First-principles data

Crystal	Symmetry	Theory	Relative energy vs. the Pnnm polymorph [meV per atom]
indium monosulfide (InS)	Fm-3m	PET-OMAD-S (machine-learned potential)	71.80